First-principles data

r²SCAN ΔSCF run on amorphous In-Ga-Zn-O (In:Ga:Zn = 10:1:1), metal atom (of those within 4 Å) whose 1s level changes most at interstitial H (charge +1) (remark: not checked against measurements; a learned potential made the glass; some sites aren't minima in HSE06; some sites include a lasting rearrangement of the glass) finished: site-to-site variation (1σ) in the In 3d core-level shift across the 10 sites where the atom in question is In = 0.26 eV
LAK ΔSCF on r²SCAN geometries run on amorphous In-Ga oxide (In:Ga = 1:2), metal with a share of the trapped electrons at interstitial H (charge -1; with two electrons trapped on metals) (remark: not checked against measurements; a learned potential made the glass; some sites may ionize in a larger cell; most sites include a lasting rearrangement of the glass; most sites are probably less stable than at charge +1) finished: site-to-site variation (1σ) in the In 3d core-level shift across the 12 sites where the atom in question is In = 0.40 eV
HSE06 ΔSCF on r²SCAN geometries run on amorphous In-Ga-Zn-O (In:Ga:Zn = 1:1:2), metal atom (of those within 4 Å) whose 1s level changes most at interstitial H (charge +1) (remark: not checked against measurements; a learned potential made the glass; some sites include a lasting rearrangement of the glass) finished: site-to-site variation (1σ) in the In 3d core-level shift across the 4 sites where the atom in question is In = 0.12 eV, site-to-site variation (1σ) in the Zn 2p core-level shift across the 12 sites where the atom in question is Zn = 0.33 eV
HSE06 ΔSCF on r²SCAN geometries run on amorphous In-Zn oxide (In:Zn = 1:5), metal with a share of the trapped electrons at interstitial H (charge -1; with two electrons trapped on metals) (remark: not checked against measurements; a learned potential made the glass; most sites may ionize in a larger cell; some sites include a lasting rearrangement of the glass; most sites are probably less stable than at charge +1) finished: site-to-site variation (1σ) in the In 3d core-level shift across the 5 sites where the atom in question is In = 0.30 eV, site-to-site variation (1σ) in the Zn 2p core-level shift across the 10 sites where the atom in question is Zn = 0.32 eV
r²SCAN ΔSCF run on amorphous In-Ga-Zn-O (In:Ga:Zn = 1:1:4), metal atom (of those within 4 Å) whose 1s level changes most at interstitial H (charge +1) (remark: not checked against measurements; a learned potential made the glass; most sites include a lasting rearrangement of the glass) finished: site-to-site variation (1σ) in the In 3d core-level shift across the 4 sites where the atom in question is In = 0.32 eV
r²SCAN ΔSCF run on amorphous In-Ga oxide (In:Ga = 3:1), metal with a share of the trapped electrons at interstitial H (charge -1; with two electrons trapped on metals) (remark: not checked against measurements; a learned potential made the glass; most sites may ionize in a larger cell; some sites aren't minima in HSE06; some sites include a lasting rearrangement of the glass; most sites are probably less stable than at charge +1) finished: site-to-site variation (1σ) in the In 3d core-level shift across the 25 sites where the atom in question is In = 0.25 eV
r²SCAN ΔSCF run on amorphous In-Ga-Zn-O (In:Ga:Zn = 3:1:2), metal with a share of the trapped electrons at an O vacancy holding one H (charge -1; with two electrons trapped on metals) (remark: not checked against measurements; a learned potential made the glass; most sites may ionize in a larger cell; some sites include a lasting rearrangement of the glass; most sites are probably less stable than at charge +1) finished: site-to-site variation (1σ) in the In 3d core-level shift across the 16 sites where the atom in question is In = 0.31 eV
LAK ΔSCF on r²SCAN geometries run on amorphous InGaZnO4, nearest metal to an H on metal at interstitial H (charge -1) (remark: not checked against measurements; a learned potential made the glass; some sites include a lasting rearrangement of the glass; most sites probably have a lower form) finished: site-to-site variation (1σ) in the In 3d core-level shift across the 16 sites where the atom in question is In = 0.23 eV, site-to-site variation (1σ) in the Zn 2p core-level shift across the 30 sites where the atom in question is Zn = 0.25 eV
r²SCAN ΔSCF run on amorphous In-Ga-Zn-O (In:Ga:Zn = 1:4:1), metal with a share of the trapped electrons at interstitial H (charge -1; with two electrons trapped on metals) (remark: not checked against measurements; a learned potential made the glass; some sites may ionize in a larger cell; most sites include a lasting rearrangement of the glass; most sites are probably less stable than at charge +1) finished: site-to-site variation (1σ) in the In 3d core-level shift across the 9 sites where the atom in question is In = 0.29 eV
r²SCAN ΔSCF run on amorphous In-Ga-Zn oxide (In:Ga:Zn = 5:1:3), nearest metal to an H on metal at interstitial H (charge -1) (remark: not checked against measurements; a learned potential made the glass; some sites include a lasting rearrangement of the glass; most sites probably have a lower form) finished: site-to-site variation (1σ) in the In 3d core-level shift across the 9 sites where the atom in question is In = 0.18 eV, site-to-site variation (1σ) in the Zn 2p core-level shift across the 7 sites where the atom in question is Zn = 0.15 eV
r²SCAN ΔSCF run on amorphous In-Zn oxide (In:Zn = 1:3), metal with a share of the trapped electrons at interstitial H (charge -1; with two electrons trapped on metals) (remark: not checked against measurements; a learned potential made the glass; most sites may ionize in a larger cell; some sites include a lasting rearrangement of the glass; most sites are probably less stable than at charge +1) finished: site-to-site variation (1σ) in the In 3d core-level shift across the 14 sites where the atom in question is In = 0.19 eV, site-to-site variation (1σ) in the Zn 2p core-level shift across the 9 sites where the atom in question is Zn = 0.27 eV
HSE06 ΔSCF on r²SCAN geometries run on amorphous In-Ga-Zn-O (In:Ga:Zn = 2:3:1), metal with a share of the trapped electrons at interstitial H (charge -1; with two electrons trapped on metals) (remark: not checked against measurements; a learned potential made the glass; most sites may ionize in a larger cell; some sites include a lasting rearrangement of the glass; most sites are probably less stable than at charge +1) finished: site-to-site variation (1σ) in the In 3d core-level shift across the 7 sites where the atom in question is In = 0.33 eV
r²SCAN ΔSCF run on amorphous In-Ga-Zn-O (In:Ga:Zn = 1:3:2), metal with a share of the trapped electrons at an O vacancy holding one H (charge -1; with two electrons trapped on metals) (remark: not checked against measurements; a learned potential made the glass; some sites may ionize in a larger cell; some sites include a lasting rearrangement of the glass; most sites are probably less stable than at charge +1) finished: site-to-site variation (1σ) in the In 3d core-level shift across the 10 sites where the atom in question is In = 0.28 eV
HSE06 ΔSCF on r²SCAN geometries run on non-crystalline In-Zn oxide of metal composition In:Zn = 1:2, metal with a share of the trapped electrons at interstitial H (charge -1; with two electrons trapped on metals) (remark: not checked against measurements; a learned potential made the glass; most sites may ionize in a larger cell; some sites include a lasting rearrangement of the glass; most sites are probably less stable than at charge +1) finished: site-to-site variation (1σ) in the In 3d core-level shift across the 9 sites where the atom in question is In = 0.30 eV
LAK ΔSCF on r²SCAN geometries run on amorphous In-Ga-Zn-O (In:Ga:Zn = 3:2:1), metal with a share of the trapped electrons at interstitial H (charge -1; with two electrons trapped on metals) (remark: not checked against measurements; a learned potential made the glass; some sites may ionize in a larger cell; most sites include a lasting rearrangement of the glass; most sites are probably less stable than at charge +1) finished: site-to-site variation (1σ) in the In 3d core-level shift across the 15 sites where the atom in question is In = 0.27 eV
LAK ΔSCF on r²SCAN geometries run on non-crystalline In-Zn oxide of metal composition In:Zn = 2:1, metal atom (of those within 4 Å) whose 1s level changes most at an O vacancy (charge +2) (remark: not checked against measurements; a learned potential made the glass; some sites include a lasting rearrangement of the glass) finished: site-to-site variation (1σ) in the In 3d core-level shift across the 5 sites where the atom in question is In = 0.11 eV
LAK ΔSCF on r²SCAN geometries run on amorphous In2O3, metal atom (of those within 4 Å) whose 1s level changes most at an O vacancy (charge +2) (remark: not checked against measurements; a learned potential made the glass; some sites aren't minima in HSE06; some sites include a lasting rearrangement of the glass) finished: site-to-site variation (1σ) in the In 3d core-level shift across the 16 sites where the atom in question is In = 0.27 eV
LAK ΔSCF on r²SCAN geometries run on non-crystalline In-Zn oxide of metal composition In:Zn = 1:1, nearest metal to an H on metal at interstitial H (charge -1) (remark: not checked against measurements; a learned potential made the glass; some sites include a lasting rearrangement of the glass; most sites probably have a lower form) finished: site-to-site variation (1σ) in the In 3d core-level shift across the 6 sites where the atom in question is In = 0.36 eV
r²SCAN ΔSCF run on amorphous In-Ga-Zn oxide (In:Ga:Zn = 1:3:6), metal with a share of the trapped electrons at interstitial H (charge -1; with two electrons trapped on metals) (remark: not checked against measurements; a learned potential made the glass; some sites may ionize in a larger cell; some sites include a lasting rearrangement of the glass; most sites are probably less stable than at charge +1) finished: site-to-site variation (1σ) in the In 3d core-level shift across the 11 sites where the atom in question is In = 0.28 eV, site-to-site variation (1σ) in the Zn 2p core-level shift across the 10 sites where the atom in question is Zn = 0.46 eV
HSE06 ΔSCF on r²SCAN geometries run on non-crystalline In-Ga oxide of metal composition In:Ga = 2:1, metal atom (of those within 4 Å) whose 1s level changes most at interstitial H (charge +1) (remark: not checked against measurements; a learned potential made the glass; some sites include a lasting rearrangement of the glass) finished: site-to-site variation (1σ) in the In 3d core-level shift across the 6 sites where the atom in question is In = 0.25 eV
LAK ΔSCF on r²SCAN geometries run on amorphous In-Ga-Zn oxide (In:Ga:Zn = 3:1:1), nearest metal to an H on metal at interstitial H (charge -1) (remark: not checked against measurements; a learned potential made the glass; most sites include a lasting rearrangement of the glass; most sites probably have a lower form) finished: site-to-site variation (1σ) in the In 3d core-level shift across the 10 sites where the atom in question is In = 0.20 eV
HSE06 ΔSCF on r²SCAN geometries run on amorphous In-Ga-Zn-O (In:Ga:Zn = 2:1:1), metal with a share of the trapped electrons at interstitial H (charge -1; with two electrons trapped on metals) (remark: not checked against measurements; a learned potential made the glass; most sites may ionize in a larger cell; some sites aren't minima in HSE06; most sites include a lasting rearrangement of the glass; most sites are probably less stable than at charge +1) finished: site-to-site variation (1σ) in the In 3d core-level shift across the 36 sites where the atom in question is In = 0.32 eV